Computed values

K3BP2 (#15) | r²SCAN | density: 1.81 g/cm³ | energy above competing phases: -103 meV/atom | cohesive energy: 3.14 eV/atom; vs lab value: K3BP2 (monoclinic): density 1.802 g/cm³ (single crystal, X-ray density)
Rb2InAlF6 (P-1) | r2SCAN+rVV10 | density: 4.23 g/cm³ | energy above competing phases: 58 meV/atom | cohesive energy: 4.51 eV/atom